Calculated properties

formula; case; method; remark; result
hydroxylated α-cristobalite SiO2(101) (single silanols, 4.9 OH/nm²); "S atom (in C2H5S; bonded to C, and to Si of the surface; accepting an H bond from O) of the adsorbed product of the step OH* + EtSH → SEt* + H2O, adsorption density 0.61 nm⁻²"; PBEsol ΔSCF on r²SCAN+rVV10 geometries; "not checked against measurements; the product may have lower forms"; ΔBE(S 2p3/2) vs. S bonded to H and C in EtSH(g) -0.66 eV
(2×2)-O/Ru(0001) (0.25 ML, hcp hollow); "S atom (bonded to H and C, and to Ru of the surface; donating an H bond to O) of intact adsorbed MeSH, adsorption density 0.99 nm⁻²"; r²SCAN ΔSCF on r²SCAN+rVV10 geometries; not checked against measurements; "core-level S 2p3/2 binding-energy shift (relative to S bonded to H and C in gaseous MeSH, after adding the adsorbate-free surface's work function) -0.81 eV; initial-state part of the S 2p3/2 shift (relative to S bonded to H and C in gaseous MeSH, after adding the adsorbate-free surface's work function) 2.26 eV; final-state (screening) part of the S 2p3/2 shift (relative to S bonded to H and C in gaseous MeSH, after adding the adsorbate-free surface's work function) -3.07 eV"